Simulation summary

monoclinic In3Al2N3P2 (space group Cm) by PET-MAD-S 1.6 (machine-learned potential) (remark: without LO-TO splitting) -> top zone-centre optical mode 678 cm^-1